First-principles data

| formula | symmetry | case | theory | remark | core-level Mg 2p binding-energy shift (relative to the perfect crystal) [eV] |
|---|---|---|---|---|---|
| MgO | Fm-3m | Li on Mg's site next to a vacancy of O, charge -1, atom: Mg with 5 O at 2.11 to 2.12 Å, 2.1 Å from the defect | HSE06 ΔSCF on r2SCAN geometries | such values missed their lab check, which had only other elements; the frozen core may make Mg's shifts 10 to 20% too large | -0.81 |